Simulation summary

crystal, case, method, remark, "final-state energy with products adsorbed, relative to reactants at infinite separation [eV]", reaction energy from the separated reactants to the separated products [eV], "byproduct desorption energy, E_des [eV]"
"chlorinated monoclinic HfO2(-111), with 2.3 terminal Cl and 6.9 bridging Cl per nm²", "reaction Cl* + aniline → NHPh* + HCl, 1.31 nm² cell", ωB97M-V//r2SCAN+rVV10, not checked against measurements; includes the strain of a crowded layer, 0.55, 0.79, 0.24